Computed values

At the r2SCAN ΔSCF on r2SCAN+rVV10 geometries level, a surface Ir atom (bonded to 9 Ir, and to O of the adsorbate; 0.1 Å above the adsorbate-free surface's top heavy atom; one of 3 alike) beside intact adsorbed O3 on pristine Ir(111) (θ = 0.98 nm⁻²) (remark: at best metastable, as a reacted form is lower) shows an Ir 4f7/2 BE (vs. EF, one-point calibration to experiment) of 60.82 eV, a ΔEB(Ir 4f7/2) relative to the substrate line of 0.01 eV, an initial-state contribution to the Ir 4f7/2 core-level shift relative to the substrate peak of -0.05 eV and a final-state (screening) contribution to the Ir 4f7/2 binding energy shift from the substrate line of 0.06 eV.